- zinc-blende Si₀.₅Ge₀.₅, at 2 gigapascals: PBEsol mean lattice thermal conductivity at 300 K 104.4 W/(m K)